When a 5-layer stack of WS2 in AbA CaC BcB CbC BcB stacking (anion positions in capital letters, lowest atomic plane first) is calculated with rev-vdW-DF2 with spin-orbit coupling (remark: not checked against measurements), the site-averaged electrostatic potential difference φ_2 − φ_1 (layers indexed bottom to top) is 68.5 mV, the site-averaged electrostatic potential difference φ_3 − φ_2 (layers indexed bottom to top) is 60.1 mV, the site-averaged electrostatic potential difference φ_4 − φ_3 (layers indexed bottom to top) is -0.3 mV and the site-averaged electrostatic potential difference φ_5 − φ_4 (layers indexed bottom to top) is -8.1 mV. When a 4-layer stack of InSe in AbbA CaaC BccB CbbC stacking (anion positions in capital letters, lowest atomic plane first) is calculated with DFT-LDA (remark: not checked against measurements), the site-averaged electrostatic potential difference φ_2 − φ_1 (layers indexed bottom to top) is 33.0 mV, the site-averaged electrostatic potential difference φ_3 − φ_2 (layers indexed bottom to top) is 10.9 mV and the site-averaged electrostatic potential difference φ_4 − φ_3 (layers indexed bottom to top) is -23.5 mV. We ran rev-vdW-DF2 with spin-orbit coupling on a 4-layer stack of BN in Ab Ca Ab Ba stacking (anion positions in capital letters, lowest atomic plane first) (remark: not checked against measurements) and found that its site-averaged electrostatic potential difference φ_2 − φ_1 (layers indexed bottom to top) is -103.0 mV, its site-averaged electrostatic potential difference φ_3 − φ_2 (layers indexed bottom to top) is 134.0 mV and its site-averaged electrostatic potential difference φ_4 − φ_3 (layers indexed bottom to top) is -24.1 mV. When 5-layer MoSe₂ with AbA BcB AbA BcB AbA stacking (anion positions in capital letters, lowest atomic plane first) is calculated with HSE06 on r²SCAN+rVV10 geometries (remark: not checked against measurements), the site-averaged electrostatic potential difference φ_2 − φ_1 (layers indexed bottom to top) is -36.9 mV, the site-averaged electrostatic potential difference φ_3 − φ_2 (layers indexed bottom to top) is 45.0 mV, the site-averaged electrostatic potential difference φ_4 − φ_3 (layers indexed bottom to top) is -45.0 mV and the site-averaged electrostatic potential difference φ_5 − φ_4 (layers indexed bottom to top) is 36.9 mV. When a 5-layer stack of WSe2 in AbA BaB CbC BcB CbC stacking (anion positions in capital letters, lowest atomic plane first) is calculated with HSE06 on r²SCAN+rVV10 geometries (remark: not checked against measurements), the site-averaged electrostatic potential difference φ_2 − φ_1 (layers indexed bottom to top) is 8.1 mV, the site-averaged electrostatic potential difference φ_3 − φ_2 (layers indexed bottom to top) is 44.7 mV, the site-averaged electrostatic potential difference φ_4 − φ_3 (layers indexed bottom to top) is 0.2 mV and the site-averaged electrostatic potential difference φ_5 − φ_4 (layers indexed bottom to top) is -7.5 mV. When a 5-layer stack of MoS2 in AbA BcB AbA BaB AcA stacking (sites lettered from the bottom, anions in capitals) is calculated with optB86b-vdW (remark: not checked against measurements), the site-averaged electrostatic potential difference φ_2 − φ_1 (layers indexed bottom to top) is -48.7 mV, the site-averaged electrostatic potential difference φ_3 − φ_2 (layers indexed bottom to top) is 56.4 mV, the site-averaged electrostatic potential difference φ_4 − φ_3 (layers indexed bottom to top) is -0.1 mV and the site-averaged electrostatic potential difference φ_5 − φ_4 (layers indexed bottom to top) is -65.1 mV. When a 4-layer stack of H-MoTe2 in AbA BcB AbA BaB stacking (sites lettered from the bottom, anions in capitals) is calculated with r²SCAN+rVV10 (remark: not checked against measurements), the site-averaged electrostatic potential difference φ_2 − φ_1 (layers indexed bottom to top) is -41.8 mV, the sheet density of electrons donated by layer 1 to layer 2 above is 1.44 ×10¹² cm⁻², the site-averaged electrostatic potential difference φ_3 − φ_2 (layers indexed bottom to top) is 48.7 mV, the sheet density of electrons donated by layer 2 to layer 3 above is -1.58 ×10¹² cm⁻², the site-averaged electrostatic potential difference φ_4 − φ_3 (layers indexed bottom to top) is -5.4 mV and the sheet density of electrons donated by layer 3 to layer 4 above is 0.09 ×10¹² cm⁻². When a 4-layer stack of MoSi2N4 in AbBcBbA BcCaCcB AbBcBbA BcCaCcB stacking (anion positions in capital letters, lowest atomic plane first) is calculated with rev-vdW-DF2 (remark: not checked against measurements), the site-averaged electrostatic potential difference φ_2 − φ_1 (layers indexed bottom to top) is 133.9 mV, the site-averaged electrostatic potential difference φ_3 − φ_2 (layers indexed bottom to top) is -130.9 mV and the site-averaged electrostatic potential difference φ_4 − φ_3 (layers indexed bottom to top) is 129.5 mV. We ran DFT-LDA on a stack of α-In2Se3 (fourfold side down), α-In2Se3 (fourfold side down) and α-In2Se3 (fourfold side up) (bottom to top) in AbBcA CaAbC BaCcB stacking (anion positions in capital letters, lowest atomic plane first) (remark: not checked against measurements; rough, as the gap is nearly or fully closed) and found that its site-averaged electrostatic potential difference φ_2 − φ_1 (layers indexed bottom to top) is -864.1 mV and its site-averaged electrostatic potential difference φ_3 − φ_2 (layers indexed bottom to top) is 57.3 mV. We ran optB86b-vdW on a 4-layer stack of WSi2N4 in AbBcBbA BcCaCcB CaAbAaC AbBcBbA stacking (anion positions in capital letters, lowest atomic plane first) (remark: not checked against measurements) and found that its site-averaged electrostatic potential difference φ_2 − φ_1 (layers indexed bottom to top) is 142.2 mV, its site-averaged electrostatic potential difference φ_3 − φ_2 (layers indexed bottom to top) is 141.4 mV and its site-averaged electrostatic potential difference φ_4 − φ_3 (layers indexed bottom to top) is 137.7 mV. We ran optB86b-vdW on a 3-layer stack of GaS in AbbA CaaC AbbA stacking (anion positions in capital letters, lowest atomic plane first) (remark: not checked against measurements) and found that its site-averaged electrostatic potential difference φ_2 − φ_1 (layers indexed bottom to top) is 21.8 mV and its site-averaged electrostatic potential difference φ_3 − φ_2 (layers indexed bottom to top) is -21.8 mV. When a 3-layer stack of GaSe in AbbA CaaC AbbA stacking (anion positions in capital letters, lowest atomic plane first) is calculated with rev-vdW-DF2 with spin-orbit coupling (remark: not checked against measurements), the site-averaged electrostatic potential difference φ_2 − φ_1 (layers indexed bottom to top) is 36.0 mV and the site-averaged electrostatic potential difference φ_3 − φ_2 (layers indexed bottom to top) is -36.0 mV. When a stack of α-In2Se3-type Ga2Se3 (fourfold side down), α-In2Se3-type Ga2Se3 (fourfold side down) and α-In2Se3-type Ga2Se3 (fourfold side up) (bottom to top) in AbBcA BcCaB CbAaC stacking (sites lettered from the bottom, anions in capitals) is calculated with r²SCAN+rVV10 (remark: not checked against measurements), the site-averaged electrostatic potential difference φ_2 − φ_1 (layers indexed bottom to top) is -1189.4 mV, the sheet density of electrons donated by layer 1 to layer 2 above is -2.22 ×10¹² cm⁻², the site-averaged electrostatic potential difference φ_3 − φ_2 (layers indexed bottom to top) is 36.6 mV and the sheet density of electrons donated by layer 2 to layer 3 above is -0.97 ×10¹² cm⁻².